DFT results

DFT-PBEsol predicts that Mg4SnTe5 (Imm2) (remark: doubtful) has a reciprocal of the direction-averaged inverse hole effective mass of 1.271 m_0.